Cr₂Mn₃Al (P4/mmm) by HSE06 -> DOS within ~0.4 eV of E_F 0.260 states/eV per atom
MnFeCo2 (P4/mmm), Ni substituting for Fe, 12.5% Ni by r2SCAN -> DOS within ~0.4 eV of E_F 0.526 states/eV per atom, spin polarization around the Fermi energy 2.41 %, total spin magnetic moment of the cell 71.61 μ_B, highest spin moment of any atom 3.213 μ_B
Mg₂TaPd₉ (P4/mmm), Cd_Mg, 1 in every 8 substituted by PBEsol -> DOS within ~0.4 eV of E_F 0.710 states/eV per atom
BaMg₂Ag₄ (I4/mmm), Sn_Mg, 1 in every 8 substituted by LDA -> DOS within ~0.4 eV of E_F 0.383 states/eV per atom
MoPt₃Ni₃ (P6₃/m), V_Mo×, 28-atom simulation cell by optPBE-vdW -> DOS within ~0.4 eV of E_F 1.305 states/eV per atom
Mn₅FeGe₃ (P6₃/mcm), V_Fe×, 36-atom simulation cell by optB86b-vdW -> DOS within ~0.4 eV of E_F 0.855 states/eV per atom, spin polarization around the Fermi energy -19.04 %, total spin magnetic moment of the cell 59.68 μ_B, highest spin moment of any atom 2.875 μ_B
Pt2PdSi4 (R-3m), neutral Si vacancy (6-fold site), 28-atom cell by PBEsol -> DOS within ~0.4 eV of E_F 0.316 states/eV per atom
Nb₂CN (P3m1), W_Nb (site 3 of 4), 6.25% W substitution by r2SCAN+SOC -> DOS within ~0.4 eV of E_F 0.376 states/eV per atom
NbMo₃S₂Se₆ (P3m1), Moᵢ×, 36-atom simulation cell by vdW-DF-cx -> DOS within ~0.4 eV of E_F 0.259 states/eV per atom
HfPdSi (P31m), neutral Pd-on-Si antisite (next to 3 Hf and 6 Pd), 27-atom cell by BEEF-vdW (remark: doubtful: the average over energy may be far from the value at the Fermi level itself, and can even change the other way) -> DOS within ~0.4 eV of E_F 0.451 states/eV per atom
FeRh₄ (I4/mmm), Os_Fe, 1 in every 5 substituted by PBEsol (remark: not the ground state) -> DOS within ~0.4 eV of E_F 1.280 states/eV per atom, spin polarization around the Fermi energy 2.36 %, total spin magnetic moment of the cell 9.313 μ_B, highest spin moment of any atom 2.404 μ_B
AlPt₁₃Pd₂ (Amm2), pair in the close arrangement by PBEsol -> DOS within ~0.4 eV of E_F 1.218 states/eV per atom, E_int of the pair (< 0 for attraction) 0.144 eV
SnGe₄C (Cm) by PBEsol -> DOS within ~0.4 eV of E_F 0.138 states/eV per atom
AmSb (R3̄m) by r2SCAN -> DOS within ~0.4 eV of E_F 1.837 states/eV per atom, highest spin moment of any atom 6.499 μ_B
VSn₂TaTe₅Se₃ (Pm) by r2SCAN -> DOS within ~0.4 eV of E_F 0.447 states/eV per atom
CoPtNi₂SiGe (Imm2) by HSE06 -> DOS within ~0.4 eV of E_F 0.424 states/eV per atom